Computed values

When Si (Fd-3m) is measured, the surface energy is 1.81 J/m² (single crystal, (110) face, double cantilever beam). With r2SCAN, we obtain for BC8 Si(110) (top layer Si, then 2 Si) a specific surface energy of 1.32 J/m². With r2SCAN, we obtain for Sc₄IrZnGa₂(101̄1) (space group R3̄m) (top layer a half layer of Zn, then Sc) a specific surface energy of 1.45 J/m². With r²SCAN+rVV10, we obtain for the (101) surface of TlCl2 (space group I41/a) (ending in TlCl over Cl) a specific surface energy of 0.19 J/m². With r2SCAN, we obtain for the (110) surface of GdTl3 (space group Pm-3m) (ending in half a plane of Tl over GdTl) a specific surface energy of 0.71 J/m². With r²SCAN+U, we obtain for the (011) surface of Mg2Mn(PO4)2 (space group P21/c) (ending in O over Mg, O, P and O) a specific surface energy of 0.74 J/m². With r2SCAN, we obtain for Hf₃TaC₄(011̄2) (space group R3̄m) (top layer a half layer of Hf, then 2 C) a specific surface energy of 3.19 J/m². Calculations on BaGdAuSe₃(011) (space group Cmcm) (top layer Au, then Se) with r²SCAN+rVV10 yield a specific surface energy of 0.61 J/m². With r2SCAN, we obtain for orthorhombic ZnAs(100) (top layer As, then Zn) a specific surface energy of 0.56 J/m². Calculations on PtPb₃Bi(100) (space group P4₂/mnm) (top layer Bi, then Pb) with r²SCAN+rVV10 yield a specific surface energy of 0.52 J/m². With r²SCAN+rVV10, we obtain for TeSe₂(011̄8) (space group R3̄m) (top layer Se, then Te) a specific surface energy of 0.27 J/m². With r²SCAN+rVV10, we obtain for SnSbSe₃(101̄) (space group P2₁/m) (top layer Se, then Sb, Se, Se, Sn and Se) a specific surface energy of 0.37 J/m². With r2SCAN, we obtain for Al₂WO₆(001) (space group P4₂/mnm) (top layer AlO₂, then WO₂) a specific surface energy of 1.56 J/m². With r2SCAN, we obtain for the (011) facet of SbO(AsO₄) (space group P2₁2₁2₁) (top layer O, then O, As and O) a specific surface energy of 1.39 J/m². With r²SCAN+rVV10, we obtain for zinc-blende InSb(110) (top layer InSb, then InSb) a specific surface energy of 0.55 J/m². With r²SCAN+rVV10, we obtain for SbSiTe₃(101̄4) (space group R3̄) (top layer Te, then Te, Sb and Si) a specific surface energy of 0.33 J/m². With r2SCAN, we obtain for scheelite-type CaMoO₄(112) (top layer O, then O) a specific surface energy of 0.63 J/m². Calculations on BiGaF₆(112̄0) (space group R3̄) (top layer F, then 2 F) with r2SCAN yield a specific surface energy of 0.50 J/m². Calculations on orthorhombic Y₂W₃O₁₂(011) (top layer 2 O (out of 3 O), then W (out of WO), O (out of WO), O, O, O, O, O (out of 3 O), O, Y₂W₂, 6 O, Y₂W₂, O, 3 O, O, O, O, O, WO, WO, O, O, O, O, 3 O and O) with r2SCAN yield a specific surface energy of 0.56 J/m². With r2SCAN, we obtain for α-NbPd₃(101) (top layer a half layer of Pd, then Pd and Nb) a specific surface energy of 2.30 J/m². With r2SCAN, we obtain for Na₆CoSe₄(101̄0) (space group P6₃mc) (top layer Na, then 2 Na) a specific surface energy of 0.33 J/m². With r2SCAN, we obtain for Heusler Co₂HfGa(100) (top layer a half layer of Co, then HfGa) a specific surface energy of 2.61 J/m². With r2SCAN, we obtain for the (010) facet of simmonsite (Na₂LiAlF₆) (top layer F, then F) a specific surface energy of 0.63 J/m². With r2SCAN, we obtain for MgCd₂O₃(310) (space group Cmc2₁) (top layer O, then MgCd₂O₂) a specific surface energy of 1.09 J/m². With r²SCAN+rVV10, we obtain for GeS(001) (space group Pmma) (top layer S, then Ge) a specific surface energy of 0.08 J/m². With r2SCAN, we obtain for Sc₂Fe(001) (space group I4/mmm) (top layer Sc, then Fe) a specific surface energy of 0.88 J/m². With r²SCAN+rVV10, we obtain for NbV₃O₁₀(001) (space group P4̄m2) (top layer 2 O, then 3 O) a specific surface energy of 0.21 J/m². Calculations on MnInF₃(010) (space group P1̄) (top layer 2 F, then Mn) with r²SCAN+U+rVV10 yield a specific surface energy of 0.43 J/m². With r2SCAN, we obtain for the (0001) surface of K2GeF6 (space group P-3m1) (ending in K over 3 F) a specific surface energy of 0.18 J/m². With r2SCAN, we obtain for KY₂CuS₄(001) (space group Cmcm) (top layer a half layer of KCuS, then S) a specific surface energy of 0.57 J/m². Calculations on RbGdSe₂(101̄4) (space group R3̄m) (top layer Se, then RbGd) with r²SCAN+rVV10 yield a specific surface energy of 0.46 J/m². Calculations on Mg₃MnO₂(BO₃)₂(100) (space group C2/m) (top layer O, then Mg, O and B) with r²SCAN+U yield a specific surface energy of 0.64 J/m². Calculations on Pd₃Tl₂S₂(0001) (space group R3̄m) (top layer a half layer of Tl, then S) with r2SCAN yield a specific surface energy of 0.32 J/m².